Simulation summary

[ωB97X-D3(BJ)] gaseous CH3CCl3, name: 1,1,1-trichloroethane: C-H bond length = 1.090 Å, C-C distance = 1.515 Å, C-Cl bond length = 1.772 Å
[ωB97X-D3(BJ)] gaseous (SiMeCl2)2⁺, doublet, cation of: 1,1,2,2-tetrachloro-1,2-dimethyldisilane: C-H bond length = 1.100 Å, Si-C bond length = 1.831 Å, Si-Cl bond length = 1.999 Å, Si-Si distance = 2.586 Å
[ωB97X-D3(BJ)] gaseous CH2=C=O, name: ketene: C-H bond length = 1.080 Å, C-C distance = 1.311 Å, C-O bond length = 1.158 Å
[ωB97X-D3(BJ)] gaseous CH2=C=CH2, name: allene: C-H bond length = 1.085 Å, C-C bond length = 1.302 Å
[ωB97X-D3(BJ)] gaseous NHtBu, name: tert-butylaminyl radical: C-H bond length = 1.102 Å, shortest C-C bond length = 1.532 Å, longest C-C bond length = 1.540 Å, C-N bond length = 1.456 Å, N-H bond length = 1.028 Å